Computed values

PBEsol gives the (010) surface of scandium niobium oxide (ScNb2O6) (No. 14) (slab thickness = 4.8 Å) a γ_surf of 1.03 J/m2. SCAN gives the (11-20) surface of cesium rhodium selenide (CsRhSe2) (No. 160) (slab thickness = 3.9 Å) (remark: doubtful: it includes the strain energy of another functional's geometry) a γ_surf of 0.38 J/m2. PET-OMAD-S (machine-learned potential) predicts that the (010) surface of titanium hafnium molybdenum carbide (Ti2HfMoC4) (No. 12) (slab thickness = 6.2 Å) has a γ_surf of 3.34 J/m2. PET-OMat-S (machine-learned potential) gives the (001) surface of tantalum titanium carbide (TaTi4C5) (No. 87) (slab thickness = 8.7 Å) a γ_surf of 1.55 J/m2. SOGGA predicts that the (001) surface of ZrIr4Sn6 (I-42m) (4.8 Å film) (remark: doubtful: it includes the strain energy of another functional's geometry) has a γ_surf of 1.37 J/m2. LDA gives the (010) surface of barium strontium tantalum oxide (Ba2SrTaO6) (No. 12) (slab thickness = 9.1 Å) (remark: doubtful: it includes the strain energy of another functional's geometry) a γ_surf of 1.14 J/m2. HSE06 predicts that the (100) surface of Ag2Zn2Sn (P4/mbm) (3.9 Å film) (remark: doubtful: it includes the strain energy of another functional's geometry) has a γ_surf of 0.66 J/m2. MACE-MPA-0 (machine-learned potential) predicts that the (11-20) surface of Ta4AuSiC2 (P-6m2) (6.3 Å film) has a γ_surf of 2.29 J/m2.